Bi3InS6 [P21/m]
functional: r2SCAN
average volume per atom: 26.8 Å^3/atom

Ca3Ni2In3 [P-62m]
functional: r2SCAN
average volume per atom: 23.7 Å^3/atom

Y7FeAl24O48 [C2]
functional: r2SCAN
average volume per atom: 10.6 Å^3/atom

Cu2FeSn3S8 [R-3m]
functional: r2SCAN+rVV10
average volume per atom: 19.1 Å^3/atom